First-principles data

r2SCAN meta-GGA run on trigonal yttrium oxyfluoride, Ar(i) (remark: may be far off, from a poor partition) finished: Bader charge of the Ar atom (defect charge 0) = -0.02 e, Bader charge of the Ar atom (defect charge -2) = -0.04 e
r2SCAN meta-GGA run on ferroelectric orthorhombic hafnia, Ar(i) (remark: this charge state isn't settled) finished: Bader charge of the Ar atom (defect charge +4) = -0.01 e